DFT results

A Ga atom (bonded to 4 O; 3.91 Å from the defect) at interstitial H (charge -1; as H on metal; nearest metals Zn at 1.7 Å, Zn at 1.7 Å, Zn at 2.4 Å, Zn at 3.1 Å and In at 3.1 Å) in amorphous In-Ga-Zn-O (In:Ga:Zn = 1:3:2) was studied in r²SCAN (remark: not checked against measurements; a learned potential made the glass; usually not the lowest form at this charge; without the cell's charged background, about 0.2 eV higher per unit of positive charge; with the core hole its sign may differ), where its initial-state Ga 1s binding energy relative to the average for gallium in the defect-free film equals 0.16 eV and its Ga 1s binding energy shift in the initial-state approximation, relative to the same atom without the defect equals -0.03 eV. Within r2SCAN with HSE06 band edges, Y on Si's site in alpha-Si3N4 in P31c (on the 6c site with 4 N neighbours at a mean 1.74 Å) (remark: this method missed its lab check) is found to have a lowest stable defect charge state of -1 e. A C atom (bonded to 2 H and 2 C) of intact adsorbed CpH on pristine NiAl(110) (surface concentration Γ = 1.08 nm⁻²) was studied in PBEsol ΔSCF on r2SCAN+rVV10 geometries (remark: its lab check passed, but had no case like this), where its C 1s BE (vs. E_F, one-point calibration to experiment) equals 284.93 eV. the gas-phase reaction RuO4 + SiF(OSiH3)3 → RuO3(OSi(OSiH3)3)F (second reactant: a molecular model of a fluoride; surface modeled: silica) was studied in PBE0-D3(BJ)//ωB97X-D3(BJ) (remark: not checked against measurements; the saddle lies below the product; a lower saddle may exist), where its activation enthalpy at 298 K relative to the separated reactants on the singlet surface equals 132.7 kJ/mol. Within RPBE//r2SCAN+rVV10, the reaction HCl(g) → HCl(surface, split or whole) on HCl/α-Al2O3(0001) adsorption system (15.3 molecules nm⁻², initially clean surface) (simulation cell with a 1.37 nm² cross-section parallel to the surface) (remark: not checked against measurements; a rebuilt layer, which a real surface needn't reach) is found to have an average ΔE of reaction over the coverage range from zero to the present coverage of -0.30 eV and a ΔE_r averaged over the coverage interval starting at 10.2 nm⁻² and ending at this coverage of 0.67 eV. the gas-phase ion-pair formation e⁻ + OsMe → Os⁺ + CH3⁻ + e⁻ was studied in PBE0-D3(BJ)//ωB97X-D3(BJ) (remark: not checked against measurements), where its 0 K thermochemical limit for the reaction equals 10.87 eV. Within ωB97M-V/SMD//B3LYP-D4, the second intermediate in the aqueous cleavage of the Ti-O bond of Ti(OH)2F-OTi(OH)3 (a cluster model of TiO2) by H2O2 (keeping its O-O bond) (3 further explicit waters, etchant at 1 mol/L, a path on which the metal first binds the new group; at this point: with the bond whole and a new group other than water on the metal) is found to have a WBI of the Ti–O bond to the leaving group of 1.04, a charge of the central Ti in Knizia's intrinsic atomic orbital scheme of 1.55 e and a leaving-oxygen IAO charge of -0.75 e. Within r²SCAN, a self-supporting film (orientation (001), thickness 2.36 nm) of tetragonal niobium arsenide in I41md, #109 (16 atomic layers thick, inequivalent surfaces, Nb termination on top) (remark: not checked against measurements; magnetic here, unlike the bulk, perhaps spuriously) is found to have an E − E_bulk per atom at 0 K of 0.185 eV/atom and an excess energy normalized by the nominal surface area at 0 K of 1.97 J/m². a slab model of the tetragonal HfO2 (112) surface (P42/nmc, free-standing, 3 cation layers) (indices based on a 3.6 × 3.6 × 5.2 Å unit cell, bare surfaces, symmetry preserved) was studied in HSE06 on r2SCAN+rVV10 geometries (remark: not checked against measurements; keeps its phase only while its symmetry is held), where its surface energy per unit area (mean of both faces) equals 1.82 J/m², its E − E(bulk monoclinic P21/c) equals 1532.2 meV per cation and its size of the vacuum-level shift from one face to the other equals 0.00 eV. the aqueous cleavage of the Ge-O bond of GeF3-OGe(OH)3 (a cluster model of GeO2) by H2O2 (keeping its O-O bond) (3 further explicit waters, etchant at 1 mol/L, an alternative to the lowest path found, associative path) was studied in LC-ωPBE-D3(BJ)/SMD//B3LYP-D4 (remark: this method missed its lab check; rough, as a constrained structure stands in for a saddle), where its largest free energy barrier at 25 °C measured from the reactants or any preceding minimum equals 45.2 kJ/mol. W(CO)6 adsorbed on silanol-terminated α-quartz SiO2(0001), 9.7 geminal Si–OH nm⁻² (molecularly adsorbed at 0.70 per nm²) was studied in r2SCAN+rVV10, where its surface preparation energy (distortion to the adsorption geometry) equals 0.02 eV, its adsorbate preparation energy equals 0.00 eV, its interaction energy of the deformed adsorbate and surface equals -0.63 eV and its adsorption energy contribution from nonlocal vdW correlation equals -0.38 eV. Within GGA-PBEsol, Mg-Ge co-doped wurtzite GaN with 4.17% Mg and 4.17% Ge on the cation sites (zero pressure, one Ga44Mg2Ge2N48 SQS) (remark: the same calculation in r2SCAN+rVV10 missed its lab check) is found to have an ε_∞,⊥ of 5.82 and an extraordinary component of the high-frequency dielectric tensor, E ∥ c of 6.00.